[DFT (LDA)] SbS (Cm) (remark: doubtful): electronic density of states near the Fermi level (within about 0.4 eV) = 0.161 states/eV per atom
[DFT-PBEsol] orthorhombic Mn5B2Ge (Fmmm, No. 69), neutral Ge monovacancy, 32-atom cell: mean radial displacement of the defect's first coordination shell (positive outward) = -0.105 Å, maximum host-atom displacement Δr_max = 0.157 Å
[DFT-PBEsol] orthorhombic FeCo2Si2 (Pmma, No. 51): magnetization M = 0.4 μ_B/atom
[r2SCAN+rVV10] tetragonal CoPt6Sn (P4/mmm, No. 123), neutral Co-on-Sn antisite defect, 32-atom cell, from the pure elements (remark: doubtful: it includes the strain energy of another functional's geometry): defect formation enthalpy ΔHf = 1.4 eV
[BEEF-vdW] orthorhombic HfCoSi (Pnma, No. 62), Pd on the Co site, 1 in 8: electronic density of states near the Fermi level (within about 0.4 eV) = 0.716 states/eV per atom
[DFT-PBEsol] rhombohedral LaAlO3, Re on the Al site, 1 in 8: net spin magnetic moment per cell = 2 Bohr magnetons, max. atomic spin moment ms = 1.030 Bohr magnetons
[HISS] orthorhombic VNbO4(100) surface (Cmm2, No. 35), 9.9 Å film (remark: doubtful: it includes the strain energy of another functional's geometry): surface energy σ = 1.7 J m-2
[vdW-DF-C09] orthorhombic V2Cr2GaSe8(110) surface (Imm2, No. 44), 15.1 Å film: magnetization M = 0.7 μ_B/atom
[DFT-HSE06] Be2Re, (10-10) thin film, about 11 Å thick, with Hf for the outermost Be: computed bandgap = 0.0 eV
[MGGAC] Lu2S2Te (Immm), P substituting for S, 1 in 10: net spin magnetic moment per cell = 0.996 Bohr magnetons, max. atomic spin moment ms = 0.282 Bohr magnetons
[HSE12s] tetragonal V7Co(100) surface (I4/mmm, No. 139), 8.2 Å film: electronic density of states near the Fermi level (within about 0.2 eV) = 0.749 states/eV per atom
[DFT-r2SCAN] tetragonal Au7CuAl2(100) surface (I4/mmm, No. 139), 6.2 Å film (remark: doubtful): electronic density of states near the Fermi level (within about 0.2 eV) = 0.321 states/eV per atom
[DFT-HSE06] ordered Hf0.5Ti0.5C, (100) thin film, about 10 Å thick ({110} on the underlying cubic axes), with Cr for the outermost Ti: magnetization M = 0.2 μ_B/atom
[DFT-HSE06] InGaBi2, (110) film, about 13 Å thick (on the ordered crystal's own axes): computed bandgap = 0.0 eV
[PBEsol+D3] tetragonal LiCuAl2Se4 (I-42m, No. 121): bulk modulus B0 = 61 GPa
[PET-OMAD-S (machine-learned potential)] orthorhombic Mg3MoN3 (Cmcm, No. 63) (remark: without LO-TO splitting): highest phonon wavenumber at q = 0 (without LO–TO splitting) = 839 cm^-1